Computed values

* CaLiAs (10-10) surface in P-62m, hexagonal, thickness t = 6.2 Å: HSE06@PBE calculated lowest direct band-gap energy E_dir 1.061 eV
* InN, (110) film, about 11 Å thick, with B for the outermost In: PBE0@PBE ionization potential 7.1 eV
* ZrTaN2 in P-6m2, neutral Ta-on-Zr antisite, 36-atom cell: DFT (PBEsol) N(E) within ~0.4 eV of E_F 0.343 states/eV per atom
* NiAsSe (001) surface in P2_13, cubic, thickness t = 8.8 Å: DFT (r2SCAN) work function 5.0 eV
* Pb4SnSe4Te in R3m, rhombohedral: PET-OMat-S (machine-learned potential) enthalpy of formation -0.5 eV per atom
* Ir2Pd2GeSi (11-20) surface in P3m1, trigonal, thickness t = 6.2 Å: DFT (PBE) work function 4.8 eV
* rock salt NaCl (001) surface, thickness t = 11.2 Å: DFT (PBEsol) surface energy 0.2 J/m²; vs measured: surface energy = 0.3 J/m² ((001) face, extrapolated to 0 K, cleavage or contact angle)
* FePd2Ni4 in C2/m: DFT (PBEsol) magnetization M 0.9 μB per atom